Simulation summary

Within DFT-PBEsol, the AgGe2La2Pd(11-20) surface (P-6m2) (film thickness 4.4 Å) is found to have a surface energy per unit area of 1.2 J m⁻². The (110) surface of Ag5Ga4 (I4/mmm) (7.0 Å film) was studied in DFT-HSE06 (remark: doubtful: it includes the strain energy of another functional's geometry), where its surface energy per unit area equals 0.5 J m⁻². the Ru5Sc4Zr(110) surface (P4/mmm) (film thickness 9.0 Å) was studied in DFT-PBEsol, where its surface energy per unit area equals 2.2 J m⁻². Within EAM (force field), the Co3Ni2Pd(101) surface (P4/mmm) (film thickness 9.8 Å) is found to have a surface energy per unit area of 2.0 J m⁻².